Within BEEF-vdW, Al substituting for Pt in Ti3Rh2Pt2 (C2/m) (1 in 8) (remark: doubtful: it includes the strain energy of another functional's geometry) is found to have a substitution energy of 0.4 eV.
Mg$_{8}$SiGe$_{3}$O$_{16}$ (No. 6) was studied in r²SCAN, where its energy of formation equals -2.7 eV per atom.
Rh$_{8}$Pd (No. 139) was studied in r2SCAN+rVV10, where its density of states within about 0.2 eV of the Fermi level equals 1.413 states/eV per atom.
Within PBEsol, the MgCdSSe(11$\bar{2}$0) surface (No. 156) (film thickness 8.3 Å) is found to have an electron affinity of 4.0 eV.
Sc$_{2}$Mo$_{2}$C$_{3}$ (No. 12) was studied in LDA, where its density of states within about 0.2 eV of the Fermi level equals 0.373 states/eV per atom.
Within PBEsol, Ag substituting for Mg in MgLaCuGa (F-43m) (1 in 8) is found to have a substitution energy of 0.3 eV.
Sc$_{3}$Rh$_{2}$PdGa$_{3}$ (No. 189) was studied in optB88-vdW (remark: doubtful), where its density of states within about 0.2 eV of the Fermi level equals 0.658 states/eV per atom.
Within r²SCAN, a neutral Ge$_\text{i}$ center in GeNb$_{2}$SiSb$_{2}$ (No. 115) (24-atom supercell, elemental reference states) is found to have a defect formation energy of 5.3 eV.
the KFeMo$_{2}$O$_{8}$(10$\bar{1}$0) surface (No. 164) (film thickness 9.8 Å) was studied in HSE06 (remark: doubtful: two programs disagree under PBEsol), where its theoretical band gap equals 2.2 eV.
Within PBEsol, a neutral Ca$_\text{Sb}$ center (9-fold site) in CaCu$_{6}$Sb$_{4}$ (No. 143) (33-atom supercell, elemental reference states) is found to have a defect formation energy of -1.2 eV.
A neutral O$_\text{i}$ center in VNi$_{14}$Ge (No. 123) (32-atom supercell, elemental reference states) was studied in PBEsol, where its defect formation energy equals 0.2 eV.
The (100) surface of SnSi4C (Imm2) (7.1 Å film) was studied in PBEsol+D3, where its density of states within about 0.2 eV of the Fermi level equals 0.290 states/eV per atom.
A neutral V$_\text{Co}$ center in CoPt$_{2}$Ni (No. 25) (supercell size: 32 atoms) was studied in r²SCAN, where its mean outward shift of the defect site's first shell of neighbours equals -0.009 Å and its largest shift of a host atom equals 0.119 Å.
the MgYAl$_{4}$(10$\bar{1}$0) surface (No. 164) (film thickness 4.8 Å) was studied in GAM, where its work function equals 3.5 eV.
A Sb$_\text{Se}$ center (site 4 of 4) in 4H-NbSe$_{2}$ (substitution level 1/24) was studied in rev-vdW-DF2, where its density of states within about 0.4 eV of the Fermi level equals 0.768 states/eV per atom.
TiMo4 (R-3m) was studied in PBEsol, where its volume equals 15 Å³ per atom.